First-principles data

Compound  Case  Method  Remark  Energy of adsorption of the unreacted species (exothermic taken as negative) [eV]  Reaction energy from separated reactants to separated products [eV]  E(separated products) − E(separated reactants) at the best site found [eV]  Energy of the adsorbed products relative to the separated reactants, prior to desorption [eV]  Desorption energy E_des of the gaseous product [eV]
α-cristobalite SiO2(101) surface with 4.9 single silanol groups/nm²  reaction O-Zr(C5H5)(OH)2* + H2O → O-Zr(OH)3* + CpH (co-reactant's ligand exchange; following O-H* + ZrCp(NMe2)3 → O-Zr(C5H5)(NMe2)2* + HNMe2 and then O-Zr(C5H5)(NMe2)2* + H2O → O-Zr(C5H5)(NMe2)(OH)* + HNMe2 and then O-Zr(C5H5)(NMe2)(OH)* + H2O → O-Zr(C5H5)(OH)2* + HNMe2; the grafted Zr is bonded to one O of the surface), 1.63 nm² cell  r2SCAN+rVV10  not checked against measurements  -0.83  0.34  0.28  -0.25  0.59